Simulation summary

formula & symmetry & case & functional & remark & electron affinity [eV] & expt. \\
\hline
Hf2PSe2Cl & - & sheet & PBE & - & 5.16 & - \\
Ge2Sb4Se3Te5 & Cm & sheet, 1 layer & r2SCAN & doubtful & 5.12 & - \\
ordered Hf$_{0.5}$Zr$_{0.5}$S$_2$ & - & two-dimensional crystal & HSE06@PBE & - & 4.84 & - \\
zinc-blende MgSe & F-43m & (110) surface, 8.4 Å film & HSE06@PBE & - & 3.15 & - \\
monoclinic HfO$_4$Sn (001) surface & P2$_1$/c, #14 & 8.0 Å thick film & PBEsol & - & 4.26 & - \\
AlN & - & slab cut parallel to the (0001) plane, ≈15 Å thick, Al → In substitution at the outermost Al sites & PBEsol & - & 2.20 & - \\
trigonal SSeSi & P3m1, #156 & two-dimensional crystal, 1-layer-thick film & r2SCAN+rVV10 & doubtful & 4.94 & - \\
Ga$_6$SSe$_5$ & - & two-dimensional crystal & PBE0@PBE & doubtful & 3.05 & - \\
galena (PbS) & Fm$\bar{3}$m, #225 & (110) surface, 12.5 Å thick film & PBE & - & 3.33 & PbS (Fm-3m): electron affinity = 4.6 eV (300 K) \\
rock-salt ClLi (110) surface & - & 14.3 Å thick film & r2SCAN & - & 1.07 & - \\
ordered InSe$_{0.5}$S$_{0.5}$ & - & two-dimensional crystal & HSE06 & doubtful & 4.37 & - \\
orthorhombic GaP$_2$Sb (010) surface & Ima2, #46 & 9.6 Å thick film & PBEsol & - & 4.03 & - \\